{"compound": "freestanding 2H-WS2 (monolayer, 4% biaxial tensile strain) with one adsorbed W atom", "method": "rev-vdW-DF2", "remark": "a further charge may be stable", "lowest-energy charge state for a mid-gap Fermi level [e]": 0.00}